We ran PET-MAD-S 1.6+D3(BJ) (machine-learned potential) on Rb2PbZnF6 (Fm-3m) and found that its formation energy per atom is -2.79 eV/atom.